[DFT-r2SCAN] LiBeAlN2 [P21/c]: net spin moment = 0.0 μ_B/atom